Computed values

crystal	space group	case	theory	remark	result
cesium sodium telluride Cs3NaTe4	Immm, #71	+1.6% uniaxial strain along [001], other dimensions held	PBEsol	-	energy relative to the unstrained cell 0.852 meV/atom; uniaxial stress, positive in tension 0.459 GPa
barium titanium tin oxide Ba2TiSnO6	Fm-3m, #225	-2.25% biaxial strain in the (001) plane, other dimensions held	SevenNet-l3i5 (machine-learned potential)	-	energy relative to the unstrained cell 16.70 meV/atom; mean in-plane stress, positive in tension -9.097 GPa
B3N2As	R32, #155	-0.75% biaxial strain in the (0001) plane	rVV10	-	energy relative to the unstrained cell 1.702 meV/atom; mean in-plane stress, positive in tension -2.753 GPa
In6PAs5	C222	+2% biaxial strain in the (100) plane	r²SCAN	-	energy relative to the unstrained cell 5.401 meV/atom; mean in-plane stress, positive in tension 1.500 GPa
Ta-W compound TaW3	Immm, #71	+3% biaxial strain in the (100) plane, other dimensions held	EAM (force field)	-	energy relative to the unstrained cell 52.84 meV/atom; mean in-plane stress, positive in tension 16.04 GPa
W2MoS2Se2Te2	P3m1, #156	+3% biaxial strain in the (0001) plane	r2SCAN+D3(BJ)	-	energy relative to the unstrained cell 25.40 meV/atom; mean in-plane stress, positive in tension 5.971 GPa
strontium tantalum oxide Sr2Ta2O7	Cmc21, #36	+0.75% uniaxial strain along [010]	SevenNet-l3i5 (machine-learned potential)	-	energy relative to the unstrained cell 0.335 meV/atom; uniaxial stress, positive in tension 1.111 GPa
Ti-Mo compound TiMo4	C2/m, #12	+1% biaxial strain in the (010) plane	SevenNet-l3i5 (machine-learned potential)	-	energy relative to the unstrained cell 1.965 meV/atom; mean in-plane stress, positive in tension 1.975 GPa
MnNi6Zn	P-6m2	-3.6% uniaxial strain along [1-100], other dimensions held	r²SCAN	doubtful	energy relative to the unstrained cell 14.65 meV/atom
ZrTiS4	P2/m	+1.5% biaxial strain in the (100) plane	MACE-MPA-0+D3(BJ) (machine-learned potential)	-	energy relative to the unstrained cell 4.846 meV/atom; mean in-plane stress, positive in tension 2.446 GPa
barium copper selenide BaCu4Se3	Cmcm, #63	+1.5% biaxial strain in the (100) plane	r²SCAN	-	energy relative to the unstrained cell 2.489 meV/atom; mean in-plane stress, positive in tension 1.351 GPa; density of states within about 0.4 eV of the Fermi level 0.059 states/eV per atom
B19 VPt	Pmma, #51	+3.6% uniaxial strain along [100]	r²SCAN	doubtful	energy relative to the unstrained cell 19.23 meV/atom
B2PAs	P3m1, #156	-1.2% biaxial strain in the (0001) plane	GFN1-xTB (tight binding)	-	energy relative to the unstrained cell 4.856 meV/atom; mean in-plane stress, positive in tension -5.322 GPa
Sr10N4SeS3	P1, #1	-3% biaxial strain in the (010) plane, other dimensions held	PET-OMAD-S (machine-learned potential)	-	energy relative to the unstrained cell 17.92 meV/atom; mean in-plane stress, positive in tension -4.129 GPa
HgGa4As4S	R3m	-1.2% biaxial strain in the (10-10) plane	PBEsol	-	energy relative to the unstrained cell 3.077 meV/atom; mean in-plane stress, positive in tension -1.692 GPa
tungsten molybdenum chromium carbide W2Mo2CrC5	Amm2, #38	-4.5% biaxial strain in the (001) plane, other dimensions held	PET-OMat-S (machine-learned potential)	-	energy relative to the unstrained cell 132.1 meV/atom; mean in-plane stress, positive in tension -51.93 GPa
rock-salt NaCl	-	+2.25% biaxial strain in the (110) plane, other dimensions held	PET-OMAD-S (machine-learned potential)	-	energy relative to the unstrained cell 4.038 meV/atom; mean in-plane stress, positive in tension 1.233 GPa
URuGa	P-62m	+2.25% uniaxial strain along [0001]	PET-OMat-S (machine-learned potential)	-	energy relative to the unstrained cell 3.540 meV/atom; uniaxial stress, positive in tension 2.768 GPa
Hf4ZrTiS2Se10	P1, #1	+3% biaxial strain in the (001) plane	rev-vdW-DF2	-	energy relative to the unstrained cell 9.926 meV/atom; mean in-plane stress, positive in tension 2.110 GPa
Mg2ZrTiO6	R3	+3% biaxial strain in the (11-20) plane, other dimensions held	SevenNet-0 (machine-learned potential)	-	energy relative to the unstrained cell 20.74 meV/atom; mean in-plane stress, positive in tension 9.154 GPa
A15 Mo3Al	Pm-3n	+2.25% biaxial strain in the (111) plane	EAM (force field)	-	energy relative to the unstrained cell 17.30 meV/atom; mean in-plane stress, positive in tension 7.456 GPa
W-Mo compound WMo3	P2/m, #10	+1.5% uniaxial strain along [001]	PET-OMat-S (machine-learned potential)	-	energy relative to the unstrained cell 3.489 meV/atom; uniaxial stress, positive in tension 4.623 GPa
Ag-Al compound AgAl4	R-3m, #166	-3.6% uniaxial strain along [1-100], other dimensions held	PET-OMat-S (machine-learned potential)	-	energy relative to the unstrained cell 8.021 meV/atom; uniaxial stress, positive in tension -4.545 GPa
Be2BO3H	R-3c, #167	+3% biaxial strain in the (0001) plane	PBEsol	doubtful: two programs disagree under PBEsol	energy relative to the unstrained cell 20.32 meV/atom